Calculated properties

With MACE-MPA-0 (machine-learned potential), we obtain for Ag5Pt2 (space group I4/mmm) (remark: without LO-TO splitting) a highest zone-center phonon frequency of 149 cm⁻¹.

With DFT (r2SCAN), we obtain for Mg3Lu4Al (space group P4/mmm) a volume of 24 Å³ per atom.